First-principles data

Task: estimate the r²SCAN result for a Ga atom (bonded to 4 O at 1.81 to 1.89 Å) (the 3rd highest in coupling of 4 such) in amorphous 1:4:1 indium-gallium-zinc oxide (undefected host, quenched structure no. 3) (remark: such values missed their lab check; a learned potential made the glass).
Answer: ⁷¹Ga QCC (C_Q) 13.5 MHz and EFG tensor asymmetry 0.50

Task: estimate the r²SCAN result for a Ga atom (bonded to 4 O at 1.81 to 1.84 Å) in a-InGaO (In:Ga = 1:2) (undefected host, quenched structure no. 8) (remark: such values missed their lab check; a learned potential made the glass).
Answer: ⁷¹Ga QCC (C_Q) -10.1 MHz and EFG tensor asymmetry 0.70

Task: estimate the r²SCAN result for a Ga atom (bonded to 4 O and 1 H; to 4 O without the defect; 1.85 Å from the defect) at interstitial H (charge -1; as H on metal; nearest metals Ga at 1.6 Å, Ga at 1.8 Å, Ga at 2.8 Å, Ga at 2.8 Å and Ga at 3.0 Å) in glassy Ga<sub>2</sub>O<sub>3</sub> (remark: such values missed their lab check; a learned potential made the glass; usually not the lowest form at this charge; includes a lasting rearrangement of the glass).
Answer: ⁷¹Ga QCC (C_Q) 14.6 MHz and EFG tensor asymmetry 0.75

Q: What does r²SCAN give for a Ga atom (with a share of the trapped electrons; neighbours O at 1.88, 1.90 and 1.91 Å; nearest metal Ga at 2.38 Å; 2.33 Å from the defect) at interstitial H (charge -1; as a hydroxyl; nearest metals Ga at 2.1 Å, Ga at 2.3 Å, In at 2.4 Å, Zn at 2.7 Å and Zn at 3.2 Å) in amorphous In-Ga-Zn oxide (In:Ga:Zn = 2:3:1) (remark: such values missed their lab check; a learned potential made the glass; the structure isn't a minimum in HSE06; metals trap two of the electrons, and in HSE06 such forms are almost never as stable as charge +1)?
A: The ⁷¹Ga QCC (C_Q) is -23.2 MHz and the EFG tensor asymmetry is 0.78.